{"compound": "trigonal NbTi2Si2C5", "space_group": "P3m1, No. 156", "method": "WC", "volume [Å³/atom]": 12}
{"compound": "tetragonal TaCo2Ni", "space_group": "I-4m2, No. 119", "method": "EAM (force field)", "volume [Å³/atom]": 12}
{"compound": "monoclinic C16H28CuN2O2", "space_group": "C2/c, No. 15", "system": "-0.75% biaxial strain in the (100) plane", "method": "PBEsol+SOC", "theoretical band gap [eV]": 0.7}
{"compound": "NaLi2Rh3O6", "space_group": "R-3", "method": "HSE06", "theoretical band gap [eV]": 3.3}